According to ωB97M(2)//PBE0-D3(BJ), the gas-phase reaction Al(CH3CH(CH2)CH3)2(N(CH3)2) → Al(CH3CH(CH2)CH2)(CH3CH(CH2)CH3) + HN(CH3)2 (remark: the same calculation in ωB97M-V missed its lab check on main-group barriers; the saddle lies below the separated products) has an enthalpy of activation at 298 K for a single step of 169.0 kJ mol⁻¹.
According to CCSD(T)//PBE0-D3(BJ), the gas-phase reaction SiH2(NEt2)2 → SiH3(NEt2) + EtN=CHMe (remark: not checked against measurements) has a ΔH‡ (298 K), one step of 298.8 kJ mol⁻¹.
At the ωB97M(2)//ωB97M-V level, the gas-phase reaction Hf(OMe)3(OEt) → HfH(OMe)3 + MeCHO (remark: not checked against measurements; the saddle lies below the separated products) shows a ΔH‡ (298 K), one step of 200.3 kJ mol⁻¹.
At the PBE0-D3(BJ)//ωB97X-D3(BJ) level, the bimolecular gas-phase addition step HI + MoO₂Br₂ → MoO(OH)Br₂I (remark: not checked against measurements; part of the path wasn't followed, so the barrier may be higher) shows a singlet TS enthalpy relative to isolated reactants (T = 298 K) of 47.4 kJ mol⁻¹.
At the PBE0-D3(BJ) level, the gas-phase reaction SeCl2 + H2O → SeCl(OH) + HCl (remark: not checked against measurements; the barrier from the reactants' complex may be much higher) shows a HTS − ΣH(separated reactants) at 298 K, one step of 73.0 kJ mol⁻¹ and a S(TS) − ΣS(separated reactants) at 298 K and 1 bar, one step of -148 J/(mol K).
At the CCSD(T)//PBE0-D3(BJ) level, the gas-phase reaction BCl2(NEtMe) → BCl2(NHMe) + C2H4 (remark: not checked against measurements) shows a ΔH‡ (298 K), one step of 349.0 kJ mol⁻¹.
According to PW6B95-D3(BJ)//ωB97X-D3(BJ), the gas-phase protolysis MoOCl4 + CH3CH(CH3)OH → MoO(CH3CH(CH3)O)Cl3 + HCl (remark: the same calculation in ωB97M-V missed its lab check on activation energies) has a singlet TS enthalpy relative to isolated reactants (T = 298 K) of -2.9 kJ mol⁻¹.
At the ωB97M-V//ωB97X-D3(BJ) level, the gas-phase abstraction TaF5 + SiH3 → TaF4 + SiH3F (remark: this method missed its lab check on activation energies; strong spin-orbit coupling is left out) shows an enthalpy of the doublet transition state relative to the separated reactants at 298 K of 5.8 kJ mol⁻¹.
At the ωB97M(2)//PBE0-D3(BJ) level, the gas-phase reaction PH3 + HF → PH2F + H2 (remark: not checked against measurements; the barrier from the reactants' complex may be much higher) shows a HTS − ΣH(separated reactants) at 298 K, one step of 263.9 kJ mol⁻¹.
According to ωB97M-V//ωB97X-D3(BJ), the silyl-transfer reaction HfCl₄ + Si₂H₆ → Hf(SiH₃)Cl₃ + SiH₃Cl in the gas phase (remark: not checked against measurements) has a singlet TS enthalpy relative to isolated reactants (T = 298 K) of 151.2 kJ mol⁻¹.
At the r2SCAN-D4//PBE0-D3(BJ) level, the gas-phase reaction GaMe2(NMe2) → GaHMe2 + MeN=CH2 (remark: not checked against measurements) shows a ΔH‡ (298 K), one step of 149.3 kJ mol⁻¹.
According to r2SCAN-D4//PBE0-D3(BJ), the gas-phase reaction PH2(NHMe) → PH + MeNH2 (remark: not checked against measurements; the products need a change of spin) has a ΔH‡ (298 K), one step of 216.6 kJ mol⁻¹.
At the PW6B95-D3(BJ)//ωB97X-D3(BJ) level, the gas-phase reaction Hf(N(CH3)2)3Cp + SiH3NHSiH3 → Hf(N(SiH3)2)(N(CH3)2)2Cp + HN(CH3)2 (second reactant: a molecular model of an imide bridge; surface modeled: silicon nitride) (remark: not checked against measurements) shows a singlet TS enthalpy relative to isolated reactants (T = 298 K) of 6.4 kJ mol⁻¹.
At the ωB97M-V//ωB97X-D3(BJ) level, the bimolecular oxidative-addition reaction between Ir(CH₂CHCH₂)(CO)₂(g) and SiH₂Cl₂(g) producing IrH(CH₂CHCH₂)(SiHCl₂)(CO)₂(g) (remark: this method missed its lab check on activation energies) shows a singlet TS enthalpy relative to isolated reactants (T = 298 K) of -4.3 kJ mol⁻¹.
At the r2SCAN-D4//PBE0-D3(BJ) level, the gas-phase reaction Zr(NiPr2)4 → Zr(NHiPr)(NiPr2)3 + propene (remark: not checked against measurements) shows a ΔH‡ (298 K), one step of 257.3 kJ mol⁻¹.
According to r2SCAN+rVV10//PBE0-D3(BJ), the gas-phase reaction CH2CCHC(CH2)OH → CH2CCHCCH + H2O (remark: the same calculation in ωB97M-V missed its lab check on main-group barriers) has an enthalpy of activation at 298 K for a single step of 274.3 kJ mol⁻¹.